r2SCAN0 run on Sr₂ZnO₃ in Immm, #71 finished: calculated E_g = 3.43 eV
r2SCAN+D3(BJ) run on Sn2GeS3Se3 in P3m1 finished: calculated E_g = 0.46 eV
PBEsol run on SrPtSn in P4/nmm finished: calculated E_g = 0.00 eV
HSE06 run on hexagonal Mn₃Ge finished: calculated E_g = 0.00 eV [lab value: Mn3Ge (phase not stated): band gap 0 eV (a metal, no gap)]
r²SCAN run on BaMgAsH in P3m1, #156 finished: calculated E_g = 2.22 eV
r²SCAN run on Tl2O6BrCl in R3m (remark: doubtful: two programs disagree under PBEsol) finished: calculated E_g = 4.57 eV
TASK run on PbSnTeSe in P21/m finished: calculated E_g = 0.93 eV
HSE06 run on YCoAl₅ in P4/mmm, #123, +1% uniaxial strain parallel to [100] finished: calculated E_g = 0.00 eV
AM05 run on Au₄Ag in C2/m, #12 finished: calculated E_g = 0.00 eV
LDA run on InGaAlP3 in C2221 finished: calculated E_g = 1.45 eV
HSE06 run on In₂AlGaSe₄ in P1, #1, (001) plane strained biaxially by +1.6%, remaining dimensions unchanged finished: calculated E_g = 0.94 eV
PBEsol run on Ti3Nb3Au2 in R32 finished: calculated E_g = 0.00 eV
HSE06 run on NiO₂F₂ in P1̄, #2, +2.4% uniaxial strain parallel to [010] finished: calculated E_g = 2.13 eV
r²SCAN run on W₃Al₄ in I4/mmm, #139 finished: calculated E_g = 0.00 eV
HSE06 run on In₂AlGaP₂Sb₂ in Cm, #8 finished: calculated E_g = 0.99 eV
r2SCAN+D4 run on Li₂InGaSe₄ in I4̄, #82, external pressure of 4.5 GPa finished: calculated E_g = 2.66 eV
AM05 run on Hf₂MnVPt₄ in Cmmm, #65, same cell size and shape as Mo₂MnVPt₄ finished: calculated E_g = 0.00 eV
HISS run on β-Al₂TiO₅ finished: calculated E_g = 5.56 eV
LDA run on Cs₂AgF₃ in Immm, #71 finished: calculated E_g = 2.00 eV
LDA run on CaSnS₂ in P4/mmm, #123, (001) plane strained biaxially by +1.5% finished: calculated E_g = 0.00 eV
HSE06 run on Sr₂SbSnAs in P2₁/m, #11 finished: calculated E_g = 0.68 eV
r2SCAN+rVV10 run on MgPb₂S₂Se in Immm, #71 finished: calculated E_g = 0.70 eV
r²SCAN run on HfZrCSb in P6₃mc, #186 finished: calculated E_g = 0.00 eV
evGW0@r2SCAN run on LiCd₂AlSe₄ in I4̄, #82, external pressure of 2 GPa finished: calculated E_g = 3.28 eV
MS-B86bl run on Ir₁₀NiPt in I4/mmm, #139 finished: calculated E_g = 0.00 eV
HSE12s run on TaNi₂Cu in I4̄m2, #119 finished: calculated E_g = 0.00 eV
HSE12 run on ScYN₂ in Pmmn, #59 finished: calculated E_g = 1.32 eV
HSE03 run on MnAu₅ in Cmmm, #65 finished: calculated E_g = 0.00 eV
TPSS run on CsRbK₂BeAs₂ in R3m, #160 finished: calculated E_g = 1.00 eV
PBEsol run on NaCN in Cc, #9 finished: calculated E_g = 4.98 eV
PBEsol+D3(BJ) run on Ag2ZnGeSe4 in I-4 finished: calculated E_g = 0.16 eV
HSE06 run on Al₂In₂PAs₃ in C2/m, #12 finished: calculated E_g = 0.00 eV